Simulation summary

With RPBE//r2SCAN+rVV10, we obtain for a neutral Ga atom on Si's site in Cl-passivated Si(110) (in-plane supercell area 1.25 nm²) (remark: r2SCAN+rVV10 missed its lab check; includes the strain of a crowded layer) an E(top layer) − E(layer 6) of 0.10 eV, a segregation energy from the 6th to the 2nd atomic layer, negative if favorable of 0.05 eV, a segregation energy from the sixth atomic layer to the third atomic layer, negative if favourable of 0.00 eV, a fourth-layer segregation energy, referenced to the sixth layer, negative if favourable of -0.01 eV and a segregation energy from the sixth atomic layer to the top atomic layer, with that site's Cl gone to the gas as ½ Cl2 (negative if favourable) of 0.40 eV. With r2SCAN+rVV10, we obtain for a neutral Ge atom on Al's site in clean AlN(10-10) (1.23 nm² cell) (remark: this method missed its lab check) an E(top layer) − E(layer 6) of -1.88 eV, a segregation energy from the 6th to the 2nd atomic layer, negative if favorable of -1.00 eV, a segregation energy from the sixth atomic layer to the third atomic layer, negative if favourable of -0.38 eV and a fourth-layer segregation energy, referenced to the sixth layer, negative if favourable of -0.41 eV.